DFT results

At the r2SCAN+SOC level, NaAuI₆ [P1̄] shows an atomic volume of 45.3 A^3/atom.

According to PET-MAD-S 1.6 (machine-learned potential), Hg3Zn2Se5 [Cm] (+1% uniaxial strain along [100]) has an atomic volume of 26.8 A^3/atom.

According to r2SCAN meta-GGA, Ru4Co [Immm] has a density of 11.86 g/cm³, an average distance from each atom to its closest neighbor of 2.561 Å, a lattice parameter a of 2.657 Å, a length of lattice vector b of 3.706 Å, a cell length c of 13.17 Å and an average nearest-neighbor distance at the 12-coordinate Co site of 2.614 Å.

According to DFT (PBEsol), InSO₃H [P1̄] has an energy at which optical absorption first reaches 10 per micrometre of 3.498 eV, a R at 589 nm of 14.51 %, a refractive index at a wavelength of 589 nm of 2.229, an optical constant k at λ = 589 nm of 0.046, a refractive index at a wavelength of 193 nm of 2.037 and an optical constant k at λ = 193 nm of 0.957.